{"formula": "tungsten substituted for silicon at the coincidence interface between silicon-terminated CoSi₂(111) and tantalum-terminated WC-structured TaN(0001)", "case": "0.86 nm² of interface per solute atom, surface cell ratio 7:12, relative rotation 10.9°, residual TaN strain -2.2% / -2.2%", "xc": "RPBE", "remark": "not checked against measurements; an idealized interface, with no sites tried inside the TaN; may depend strongly on the coverage; the solute relaxes over 1 Å off that site", "E_seg,min (from a substitutional site in bulk CoSi₂, negative if bound) [eV]": -0.35}
{"formula": "c-indium oxide", "case": "Tc replacing In, charge +2, spin 1, on the In site with 6 O at a mean 2.19 Å, about C2 symmetry, nucleus: O with 1 Tc at 1.90 Å and 3 In at 2.33 to 2.37 Å, 1.9 Å from the atom with the most spin, mean of 2 alike", "xc": "DD-PBE0 on HSE06 geometries", "a_iso(¹⁷O) [MHz]": -1.70, "anisotropic ¹⁷O hyperfine coupling constant b (A∥ = a + 2b) [MHz]": -5.94, "¹⁷O quadrupole coupling constant [MHz]": -5.01, "net spin within the atom's Voronoi cell [electrons]": 0.062}
{"formula": "otherwise bare Ge(001)-(2×1)", "case": "reaction GeH3* → GeH2* + H* (decomposition of an adsorbed fragment; the group's H moves to a surface Ge atom that is three or more bonds from its site) at the two atoms of one dimer (Ge-GeH3 and Sn-H), 2.56 nm² slab cell", "xc": "rev-vdW-DF2//r2SCAN+rVV10", "remark": "not checked against measurements", "reaction energy (negative = exothermic) [eV]": 0.52, "ΔE_rxn, product at the best site found [eV]": -0.22}
{"formula": "rutile germanium dioxide", "sg": "P4₂/mnm", "case": "Si–As complex (Si(Ge)–As(Ge)), charge 0, spin 1/2, about C2v symmetry, nucleus: O with 2 Ge at 1.86 to 1.88 Å and 1 As at 1.95 Å, 1.95 Å from the atom with the most spin, mean of 2 alike", "xc": "DFT-HSE06", "remark": "this charge is never the stable one", "a_iso(¹⁷O) [MHz]": -116, "anisotropic ¹⁷O hyperfine coupling constant b (A∥ = a + 2b) [MHz]": -11.3, "¹⁷O quadrupole coupling constant [MHz]": 8.15, "electric field gradient asymmetry parameter": 0.19, "net spin within the atom's Voronoi cell [electrons]": 0.073, "s contribution to the site's PAW-sphere spin magnetisation [electrons]": 0.013}
{"formula": "interstitial O near the interfaces of the Si(001)/SiO₂/Hf₀.₅Zr₀.₅O₂ stack", "case": "0.6 Å into the Si from interface 1, the upper (001) face of Si against SiO₂, bonded to 2 Si at charge 0, bonded to 2 Si at charge -2", "xc": "DFT-HSE06", "remark": "one site in one model; a metastable level; its rebonding leaves an atom further out short of a bond; not converged with the cell's size; its depth differs with its charge; this method missed its lab check", "configuration-coordinate difference ΔQ between the -1 and -2 charge states [amu^½ Å]": 2.6}
{"formula": "polar orthorhombic (Pca21) Hf0.5Zr0.5O2 with Ba on 6.25% of the cation sites and Nb on 12.5% of the cation sites", "case": "stress-free, one quasi-random Hf13Zr13Nb4Ba2O64 cell, uniform polarization reversal with oxygen crossing the cation planes, through Pbcm", "xc": "DFT (LDA)", "remark": "not checked against measurements", "ferroelectric switching energy barrier [meV per formula unit]": 82.0, "reaction energy of polarization switching, E_final − E_initial, without dopant rearrangement [meV per formula unit]": 2.2, "spontaneous polarization P_s (half the switched charge along c) [μC/cm2]": 61.9}
{"formula": "extra Ge atom in amorphous sp²-bonded BN", "case": "in charge state +2, E_F = (E_VBM + E_CBM)/2, averaged over the most favourable site per cell", "xc": "DFT-r2SCAN", "remark": "not checked against measurements; the glass is a bond-switching model; the glass settled further in some cells", "solution energy referenced to bulk Ge [eV]": 1.18, "solution energy relative to a free germanium atom [eV]": -2.70}
{"formula": "zincblende indium phosphide", "sg": "F4̄3m", "case": "As replacing In, charge state +1, 1 unpaired electron", "xc": "DFT-r2SCAN", "shortest As–P interatomic distance [Å]": 2.46, "bond-stretching force constant k between As and its nearest P neighbor [eV/Å²]": 3.3, "arsenic–phosphorus separation for the 2nd through 4th closest neighboring phosphorus atoms [Å]": 2.48, "radial force constant k_r between As and each of the 2nd to 4th closest neighbouring P atoms [eV/Å²]": 2.8}
{"formula": "reaction Mo(PhEt)2* → Mo(cyclo[C(CHCH3)CHCHCHCHCH])(PhEt)* + H* on Mo(110) precovered with 0.6 PhEt per nm²", "case": "1.75 nm² cell, PhEt: ethylbenzene", "xc": "r2SCAN+rVV10//rev-vdW-DF2", "remark": "the same calculation in rev-vdW-DF2 missed its lab check on clean surfaces' barriers", "E_a from the adsorbed reactant [eV]": 0.38}
{"formula": "titanium nitride (TiN)", "sg": "Fm3̄m", "case": "(243)-oriented surface, Ti-terminated (111) terraces with unreconstructed steps, PBEsol-preferred edge termination at μ halfway between the pure-element limits, least-coordinated atom Ti with 3 neighbours, N-rich by 1 atom per period relative to bulk plus terraces", "xc": "r2SCAN+rVV10 on rescaled PBEsol geometries", "remark": "not checked against measurements; run without spin, though a magnetic state lies lower", "work function Φ [eV]": 4.1, "lab value": "TiN (Fm-3m): work function = 4.7 eV"}
{"formula": "amorphous indium gallium zinc oxide with an atomic ratio of In:Ga:Zn = 1:3:6", "case": "O atom (of a hydroxyl; neighbours Zn at 2.05 Å (which has 4 O), Zn at 2.06 Å (4 O), Zn at 2.09 Å (4 O); H at 1.005 Å; 1.0 Å from the defect) at interstitial H (charge +1; as a hydroxyl; nearest metals Zn at 2.3 Å, Zn at 2.4 Å, Zn at 2.8 Å, Zn at 2.9 Å and In at 2.9 Å)", "xc": "r2SCAN ΔSCF", "remark": "a learned potential made the glass; without the cell's charged background, about 0.2 eV higher per unit of positive charge", "O 1s core-level shift (CLS) from the mean O binding energy in the pristine film [eV]": 1.35}
{"formula": "the reaction Ru(cymene)(tmm)* → Ru(CH2C(CH)CH2)(cymene)* + H* on Ru(0001) precovered with 1.9 tmm per nm²", "case": "1.59 nm² cell, cymene: p-cymene, tmm: trimethylenemethane", "xc": "optB88-vdW//rev-vdW-DF2", "remark": "the same calculation in rev-vdW-DF2 missed its lab check on clean surfaces' barriers; the barrier may be too low, as DFT didn't follow the whole path; the clean surface's value is doubtful; it binds differently on the clean surface", "change in transition-state energy from the clean surface, with both energies relative to the gas [eV]": 0.58}
{"formula": "Al₃O₃N with an amorphous structure", "case": "reaction Al-N + NH3 → Al-NH2 + H-N of one molecule with one Al-N bond, lowest of all such bonds tested", "xc": "r2SCAN+rVV10", "remark": "this method missed its lab check on reaction energies; a learned potential made the glass; the search is unsure in glasses with a metal; the attacked bond doesn't fully break", "reaction energy ΔE referenced to the isolated molecule and the bare glass, negative if favorable [eV]": -1.05}
{"formula": "initially bare GaN(10-10), after replacing 2 N by 3 O at 2.0 places per nm²", "case": "reaction 2 N(surface) + 3/2 O2(g) → 3 O(surface) + N2(g), lateral cell area of 0.99 nm²", "xc": "r2SCAN+rVV10", "remark": "not checked against measurements", "average reaction energy from zero to this coverage [eV]": -8.73}
{"formula": "(010) 180° domain wall in orthorhombic Pca21 Hf₀.₉₆₄Si₀.₀₃₆O₂", "case": "inverted tetragonal order, polar layers lined up across the wall, wall region of Pbca type, single disorder realization, 168 sites", "xc": "r2SCAN on r2SCAN+rVV10 geometries", "remark": "not checked against measurements", "areal energy density of the domain wall [mJ/m²]": -3, "average one-step migration barrier of a flat domain wall, O confined to its cation tetrahedron [mJ/m²]": 491}
{"formula": "anatase TiO₂ (I41/amd) with Cl at 1.56% of the O positions and a dopant density of 9.1 × 10²⁰ /cm³", "case": "periodic array of neutral dopants, at the undoped r2SCAN lattice, site symmetry m", "xc": "DFT-r2SCAN", "remark": "not checked against measurements; another form is close in energy, and other methods may prefer it", "c-axis lattice strain upon cell relaxation [%]": -0.174, "lattice strain perpendicular to the c axis upon cell relaxation [%]": 0.477, "ratio of linear lattice strain to dopant concentration, ε/N [Å³]": 2.84, "theoretical strain-induced band-gap shift (dopant lattice strain only) [eV]": -0.036}